MACE-MPA-0 (machine-learned potential) predicts that Ag3BiSe4 (Pc) has a polycrystalline shear wave velocity of 0.656 km s⁻¹ and a Debye temperature (elastic) of 72.39 K.
PBEsol gives Nb2Fe3Ni (R-3m) (120° magnetically ordered state) an average distance from each atom to its closest neighbor of 2.489 Å.
PET-OMat-S (machine-learned potential) gives TaMo2W3Al2 (C2) a bulk elastic modulus of 211 GPa.
PBEsol gives K2TaAlO6 (Fm-3m) ([001] axis strained uniaxially by -1.5%) a cell volume per atom of 12 Å³/atom.
HSE06 gives LaNiO6Cl (P312) (remark: not the ground state) a c44 of 58.71 GPa, a highest spin moment of any atom of 1.712 μB, a Poisson's ratio (Voigt–Reuss–Hill average) of 0.326, a longitudinal sound velocity v_l (polycrystalline) of 6.645 km s⁻¹, a polycrystalline shear wave velocity of 3.374 km s⁻¹ and a Debye temperature (elastic) of 494.9 K.
HSE06 gives MgAgAlSe3 (Cm) a calculated minimum direct energy gap of 1.922 eV and a hole effective mass (harmonic mean over directions) of 0.893 m_e.
r²SCAN predicts that Ti4Ru5Al (P4/mmm) (remark: doubtful: it includes the strain energy of another functional's geometry) has a ΔH_f of -0.9 eV per atom.
MACE-MPA-0 (machine-learned potential) gives Sr2TiBiS6 (R-3) a ΔH_f of -1.2 eV per atom.